DFT results

At the r²SCAN level, LaNi2Ga3 (space group Cmcm) shows a C11 of 158 GPa, a C12 of 83.6 GPa, a C13 of 68.1 GPa, a C22 of 189 GPa, a C23 of 73.1 GPa and a C33 of 195 GPa. According to r²SCAN, Ta3Mo (space group Pmma) has a C11 of 317 GPa, a C12 of 165 GPa, a C13 of 170 GPa, a C22 of 337 GPa, a C23 of 161 GPa and a C33 of 326 GPa.